Calculated properties

| formula | case | method | remark | result |
|---|---|---|---|---|
| otherwise chlorine-covered germanium (001)-(2×1) surface | reaction F* + H* → HF(g) (recombinative desorption) at the two atoms of one dimer (Ge-F and Sn-H), 2.56 nm² slab cell | transition-state theory on RPBE//r2SCAN+rVV10 | r2SCAN+rVV10 missed its lab check on barriers | base-10 logarithm of the barrier-crossing rate constant in s⁻¹ at 300 °C 0.2; base-10 logarithm of the barrier-crossing rate constant in s⁻¹ at 400 °C 2.1; base-10 logarithm of the barrier-crossing rate constant in s⁻¹ at 500 °C 3.5 |
| α-cristobalite SiO₂(101) with a single-silanol density of 4.9 nm⁻² | reaction O-Si(NMe2)3* + H2O → O-Si(NMe2)2(OH)* + HNMe2 (co-reactant's ligand exchange; following O-H* + Si(NMe2)4 → O-Si(NMe2)3* + HNMe2; the grafted Si is bonded to one O of the surface), periodic cell with a 1.63 nm² cross section | transition-state theory on rev-vdW-DF2//r2SCAN+rVV10 | r2SCAN+rVV10 missed its lab check on barriers | log10 of the rate constant (s⁻¹) for reaction from the adsorbed state at 300 °C 2.0; log10 of the rate constant (s⁻¹) for reaction from the adsorbed state at 400 °C 3.4 |
| otherwise hydrogen-covered germanium (001)-(2×1) surface | reaction GeH2* → Ge* + H2(g) (elimination from an adsorbed fragment; the group's H leaves with one of its own H atoms) bridging neighbouring atoms of two dimers in one row (Ge and Ge), 2.56 nm² slab cell | transition-state theory on RPBE//r2SCAN+rVV10 | not checked against measurements | base-10 logarithm of the barrier-crossing rate constant in s⁻¹ at 300 °C 1.5; base-10 logarithm of the barrier-crossing rate constant in s⁻¹ at 400 °C 3.3; base-10 logarithm of the barrier-crossing rate constant in s⁻¹ at 500 °C 4.7 |
| NH₂/NH-terminated β-Si₃N₄(0001) (6.0 and 6.0 nm⁻², respectively) | etch step (*N)2(*NH)Si(NH2) + HF(g) + HF(g) → (*N)2(*NH)SiF + HF(g) + NH3(g) (HF replacing NH2, with a second HF as the proton's relay), lateral cell area of 1.50 nm² | transition-state theory on ωB97M-V//r2SCAN+rVV10 with a CCSD(T) cluster correction | r2SCAN+rVV10 missed its lab check on barriers; a higher saddle may lie on the way; the saddle covers only a later part of the step | log10 of the rate constant (s⁻¹) from the adsorbed state at 25 °C -7.4; log10 of the rate constant (s⁻¹) from the adsorbed state at 250 °C 1.3; log10 of the rate constant (s⁻¹) from the adsorbed state at 600 °C 5.9 |